Q: What does LAK on r2SCAN geometries give for a Zn atom (bonded to 4 O; 3.76 Å from the defect) at an O vacancy with one H 2.3 Å away (charge -1; as H on metal; the missing O was bonded to 1 Ga and 3 Zn; the metals nearest to the vacant site are Zn at 1.3 Å, Ga at 1.5 Å, Zn at 2.0 Å, Zn at 2.4 Å and Zn at 3.5 Å) in amorphous Ga-Zn-O with Ga:Zn = 1:5 (remark: such values missed their lab check; a learned potential made the glass; metals trap two of the electrons, and in HSE06 such forms are almost never as stable as charge +1)?
A: The ⁶⁷Zn NMR quadrupolar coupling parameter C_Q is 27.4 MHz.

Q: What does LAK on r2SCAN geometries give for a Zn atom (bonded to 5 O; 3.91 Å from the defect) at an O vacancy holding one H (charge -1; as H on metal; the missing O was bonded to 2 Ga and 2 Zn; nearest metals Ga at 1.7 Å, Zn at 2.1 Å, Ga at 2.3 Å, Zn at 2.4 Å and Zn at 2.8 Å) in amorphous Ga-Zn-O with Ga:Zn = 1:1 (remark: such values missed their lab check; a learned potential made the glass; it may ionize in a larger cell; metals trap two of the electrons)?
A: The ⁶⁷Zn NMR quadrupolar coupling parameter C_Q is 13.3 MHz.

Task: estimate the HSE06 on r2SCAN geometries result for a Zn atom (bonded to 4 O; to 5 O without the defect; 3.69 Å from the defect) at an O vacancy (charge 0; the missing O was bonded to 1 In, 2 Ga and 1 Zn; nearest metals In at 1.6 Å, Ga at 1.6 Å, Ga at 2.7 Å, Zn at 3.1 Å and Ga at 3.2 Å) in amorphous multicomponent oxide with In, Ga and Zn cations in a mole ratio of 3:2:1 (remark: such values missed their lab check; a learned potential made the glass; the structure isn't a minimum in HSE06).
Answer: ⁶⁷Zn NMR quadrupolar coupling parameter C_Q 23.6 MHz

Task: estimate the LAK on r2SCAN geometries result for a Zn atom (bonded to 4 O at 1.95 to 2.04 Å) in amorphous In-Zn-O with In:Zn = 1:3 (defect-free, quenched sample 7) (remark: such values missed their lab check; a learned potential made the glass).
Answer: ⁶⁷Zn NMR quadrupolar coupling parameter C_Q 18.1 MHz

Task: estimate the LAK on r2SCAN geometries result for a Zn atom (bonded to 4 O; 3.01 Å from the defect) at interstitial H (charge -1; as a hydroxyl; nearest metals Zn at 2.4 Å, Zn at 2.4 Å, Zn at 2.6 Å, Zn at 2.8 Å and In at 2.9 Å) in amorphous In-Zn oxide (In:Zn = 1:5) (remark: such values missed their lab check; a learned potential made the glass; it may ionize in a larger cell; metals trap two of the electrons, and in HSE06 such forms are almost never as stable as charge +1).
Answer: ⁶⁷Zn NMR quadrupolar coupling parameter C_Q -22.4 MHz

Q: What does LAK on r2SCAN geometries give for a Zn atom (bonded to 4 O at 1.93 to 2.27 Å) in amorphous multicomponent oxide with In, Ga and Zn cations in a mole ratio of 2:1:3 (defect-free, quenched sample 6) (remark: such values missed their lab check; a learned potential made the glass)?
A: The ⁶⁷Zn NMR quadrupolar coupling parameter C_Q is 27.2 MHz.

Q: What does LAK on r2SCAN geometries give for a Zn atom (bonded to 4 O; to 5 O without the defect; 3.93 Å from the defect) at an O vacancy (charge 0; the missing O was bonded to 3 Ga; nearest metals Ga at 1.3 Å, Ga at 1.8 Å, Ga at 2.9 Å, Zn at 3.4 Å and Ga at 3.5 Å) in amorphous Ga-Zn-O with Ga:Zn = 2:1 (remark: such values missed their lab check; a learned potential made the glass; includes a lasting rearrangement of the glass)?
A: The ⁶⁷Zn NMR quadrupolar coupling parameter C_Q is 32.4 MHz.

Task: estimate the HSE06 on r2SCAN geometries result for a Zn atom (bonded to 4 O; 3.95 Å from the defect) at interstitial H (charge -1; as a hydroxyl; nearest metals Zn at 2.6 Å, Zn at 2.6 Å, Zn at 2.6 Å, Ga at 2.6 Å and Zn at 2.8 Å) in amorphous In-Ga-Zn oxide (In:Ga:Zn = 1:3:6) (remark: such values missed their lab check; a learned potential made the glass; it may ionize in a larger cell; metals trap two of the electrons, and in HSE06 such forms are almost never as stable as charge +1; includes a lasting rearrangement of the glass).
Answer: ⁶⁷Zn NMR quadrupolar coupling parameter C_Q -27.0 MHz

Q: What does HSE06 on r2SCAN geometries give for a Zn atom (bonded to 4 O; 2.77 Å from the defect) at interstitial H (charge -1; as a hydroxyl; nearest metals Zn at 2.5 Å, Zn at 2.6 Å, Zn at 2.7 Å, Zn at 2.8 Å and Zn at 2.9 Å) in amorphous In-Zn-O with In:Zn = 1:2 (remark: such values missed their lab check; a learned potential made the glass; it may ionize in a larger cell; metals trap two of the electrons, and in HSE06 such forms are almost never as stable as charge +1; includes a lasting rearrangement of the glass)?
A: The ⁶⁷Zn NMR quadrupolar coupling parameter C_Q is 15.0 MHz.

Q: What does HSE06 on r2SCAN geometries give for a Zn atom (bonded to 4 O; 2.58 Å from the defect) at interstitial H (charge -1; as H on metal; nearest metals Zn at 1.7 Å, Zn at 1.8 Å, Zn at 1.9 Å, Zn at 2.6 Å and Zn at 3.3 Å) in amorphous Ga-Zn-O with Ga:Zn = 1:2 (remark: such values missed their lab check; a learned potential made the glass; usually not the lowest form at this charge; the sign means little, as η is near 1)?
A: The ⁶⁷Zn NMR quadrupolar coupling parameter C_Q is -18.0 MHz.

Q: What does LAK on r2SCAN geometries give for a Zn atom (bonded to 5 O; to 4 O without the defect; 2.55 Å from the defect) at interstitial H (charge -1; as a hydroxyl; nearest metals Ga at 2.5 Å, Zn at 2.5 Å, Zn at 2.6 Å, Ga at 2.7 Å and In at 2.9 Å) in amorphous multicomponent oxide with In, Ga and Zn cations in a mole ratio of 1:3:2 (remark: such values missed their lab check; a learned potential made the glass; metals trap two of the electrons, and in HSE06 such forms are almost never as stable as charge +1; includes a lasting rearrangement of the glass)?
A: The ⁶⁷Zn NMR quadrupolar coupling parameter C_Q is -17.1 MHz.

Q: What does HSE06 on r2SCAN geometries give for a Zn atom (bonded to 4 O; 3.84 Å from the defect) at an O vacancy with one H 2.2 Å away (charge -1; as H on metal; the missing O was bonded to 2 Ga and 1 Zn; the metals nearest to the vacant site are Ga at 1.6 Å, Ga at 1.6 Å, Zn at 2.1 Å, Ga at 3.2 Å and Zn at 3.4 Å) in a-InGaZnO$_{4}$ obtained at a quenching rate of 3 K ps⁻¹ (remark: such values missed their lab check; a learned potential made the glass; metals trap two of the electrons, and in HSE06 such forms are almost never as stable as charge +1)?
A: The ⁶⁷Zn NMR quadrupolar coupling parameter C_Q is -23.2 MHz.

Q: What does LAK on r2SCAN geometries give for a Zn atom (bonded to 5 O at 1.94 to 2.33 Å) in amorphous multicomponent oxide with In, Ga and Zn cations in a mole ratio of 5:1:6 (defect-free, quenched sample 5) (remark: such values missed their lab check; a learned potential made the glass)?
A: The ⁶⁷Zn NMR quadrupolar coupling parameter C_Q is -23.4 MHz.

Q: What does r2SCAN with semicore states give for a Zn atom (bonded to 4 O at 1.93 to 2.06 Å) in amorphous In-Zn-O with In:Zn = 1:1 (defect-free, quenched sample 6) (remark: such values missed their lab check; a learned potential made the glass)?
A: The ⁶⁷Zn NMR quadrupolar coupling parameter C_Q is 17.6 MHz.

Q: What does r2SCAN give for a Zn atom (bonded to 4 O; 2.08 Å from the defect) at an O vacancy (charge 0; the missing O was bonded to 2 In and 1 Zn; nearest metals In at 1.5 Å, In at 1.9 Å, Zn at 2.1 Å, Zn at 3.6 Å and In at 3.6 Å) in amorphous In-Zn-O with In:Zn = 2:1 (remark: such values missed their lab check; a learned potential made the glass; includes a lasting rearrangement of the glass)?
A: The ⁶⁷Zn NMR quadrupolar coupling parameter C_Q is -20.2 MHz and the EFG asymmetry parameter η is 0.56.